Simulation summary

HSE12s gives BiTaTi2 [P4/mmm] a DOS near E_F (about ±0.2 eV) of 0.680 states/eV per atom, a mean carrier speed at the Fermi energy of 3.818 10⁵ m/s, a shear modulus (VRH average) of 75.44 GPa, a VRH Young's modulus of 192.3 GPa, an elastic stiffness c11 of 226.9 GPa and an elastic stiffness c12 of 105.9 GPa.

r²SCAN+SOC gives Ir7Hf [Fm-3m] an average volume per atom of 14.7 A^3/atom.

DFT-HSE06 predicts that Re2NbZr [P4/mmm] (+3.38% shear strain between [100] and [001]) has a DOS near E_F (about ±0.2 eV) of 0.480 states/eV per atom, a mean carrier speed at the Fermi energy of 6.172 10⁵ m/s, a strain energy per atom of 5.338 meV per atom and a shear stress of 3.172 GPa.

rVV10 gives MoSnS4 [Cm] a DOS near E_F (about ±0.2 eV) of 0.353 states/eV per atom.

DFT-PBEsol predicts that Al3Ag2CuS6 [C2] has an average volume per atom of 19.7 A^3/atom.

rev-vdW-DF2 predicts that SrNiCuSi [P-6m2] (remark: doubtful: it includes the strain energy of another functional's geometry) has an E_f of -0.39 eV atom⁻¹.

DFT-PBEsol gives half-Heusler PtScSb a computed electronic band gap of 0.67 eV.

DFT-PBEsol predicts that Ni3Ta4 [P6/mmm] has an elastic stiffness c33 of 455.3 GPa, an elastic stiffness c44 of 95.13 GPa, a Poisson's ratio ν_H in the Hill approximation of 0.269, a longitudinal acoustic velocity (polycrystalline average) of 5.164 km s⁻¹, a shear sound speed (polycrystalline) of 2.905 km s⁻¹ and a θ_D from the mean sound velocity of 396.0 K.